First-principles data

Crystal  Symmetry  measured  Theory  Remark  Bulk modulus [GPa]
MgZn2S2Se  P3m1  -  DFT-PBEsol  -  66
pyrochlore AgSbO3  -  -  DFT-r2SCAN  -  149
PbSi4Ge5  I-4m2, no. 119  -  DFT-PBE  -  62
Cu  Fm-3m, no. 225  bulk modulus = 140 GPa (cold-drawn)  DFT-PBE  -  138
HfPt2Si  P2_1/m, no. 11  -  PET-OMat-S (machine-learned potential)  doubtful: it relaxed to a cell whose proportions differ from the given one's by over 8%  144
Al3PAs2  Cm, no. 8  -  PET-MAD-S 1.6+D3(BJ) (machine-learned potential)  -  73
perovskite RbMnF3  Pm-3m  bulk modulus = 67.23 GPa (perovskite (cubic), 295 K, adiabatic, ultrasonic pulse)  DFT-PBEsol  -  69
ZrGeO4  P2/c, no. 13  ZrGeO4 (I41/a): bulk modulus = 238 GPa  rigid-ion Morse (force field)  -  205